DFT results

interstitial oxygen just below the scandium-terminated (010) surface of ScSi, axes c < a < b, the most weakly bound atom of an adsorbed layer of 10.3 O atoms/nm² (6 per cell), with the others left on the surface, most stable site 2.15 to 4.3 Å deep by RPBE on rescaled rev-vdW-DF2 geometries (remark: the same calculation in rev-vdW-DF2 missed its lab check on pure metals; a whole plane shifted sideways, so it may depend on the slab's size; reference state: metastable, as a structure with a displaced host atom lies lower) -> ΔE relative to on-surface O 0.77 eV
subsurface O_i below TiN(100), weakest-bound of 7 O_ads per cell (9.8 nm⁻²) taken to its lowest-energy site with depth between 2.15 and 4.3 Å, the rest remaining O_ads by r2SCAN+rVV10 on rescaled rev-vdW-DF2 geometries (remark: the same calculation in rev-vdW-DF2 missed its lab check on pure metals; metastable, as a structure with a displaced host atom lies over 1 eV lower; reference state: metastable, as a structure with a displaced host atom lies over 1 eV lower) -> ΔE relative to on-surface O 3.29 eV